Crystal  Symmetry  Method  Remark  Result
Ba2SrBiN  #123  HSE06  -  calculated least direct gap 0.24 eV; calculated band gap with spin-orbit coupling 0.00 eV
Ho(IO3)3  #14  r2SCAN  4f levels left out  calculated least direct gap 4.12 eV; calculated band gap with spin-orbit coupling 4.00 eV; calculated least direct gap with spin-orbit coupling 4.03 eV
Li3Mg2ReO6  C2/m  HSE06  -  calculated least direct gap 1.80 eV
Pb3TiO6  #36  GW (G₀W₀@r2SCAN)  -  calculated least direct gap 2.43 eV; quasiparticle weight at valence top 0.75; quasiparticle weight at conduction bottom 0.77; calculated band gap with spin-orbit coupling 2.19 eV; calculated least direct gap with spin-orbit coupling 2.40 eV
K3NaTe4  #71  HSE06  -  calculated least direct gap 1.21 eV; calculated band gap with spin-orbit coupling 0.55 eV; calculated least direct gap with spin-orbit coupling 1.18 eV
TlAgSr2Br6  #146  HSE06  -  calculated least direct gap 4.53 eV; calculated band gap with spin-orbit coupling 4.08 eV; calculated least direct gap with spin-orbit coupling 4.32 eV
CaAu2GeSe2S2  #5  HSE06  -  calculated least direct gap 1.95 eV; calculated band gap with spin-orbit coupling 1.64 eV; calculated least direct gap with spin-orbit coupling 1.89 eV
Ra3In4O9  #166  HSE06  -  calculated least direct gap 2.77 eV; calculated band gap with spin-orbit coupling 2.74 eV; calculated least direct gap with spin-orbit coupling 2.74 eV
K4IrO5  #79  HSE06  -  calculated least direct gap 2.41 eV
SbHCl6  #2  HSE06  -  calculated least direct gap 3.32 eV; calculated band gap with spin-orbit coupling 3.25 eV; calculated least direct gap with spin-orbit coupling 3.32 eV
Na(NO3)2(O2)  #2  HSE06  -  calculated least direct gap 0.77 eV
Cs3Rb(O2)4  #121  r2SCAN+rVV10  -  calculated least direct gap 0.72 eV
Bi2ScO4Cl  #123  HSE06  -  calculated least direct gap 2.90 eV; calculated band gap with spin-orbit coupling 2.44 eV; calculated least direct gap with spin-orbit coupling 2.68 eV
NaPb2GaO6  #146  HSE06  -  calculated least direct gap 1.58 eV; calculated band gap with spin-orbit coupling 1.55 eV; calculated least direct gap with spin-orbit coupling 1.58 eV
diamminedichloroplatinum(II)  #2  r2SCAN+rVV10  -  calculated least direct gap 1.96 eV; calculated band gap with spin-orbit coupling 1.88 eV
Cs3NaU2S6  C2/m  HSE06  -  calculated least direct gap 2.39 eV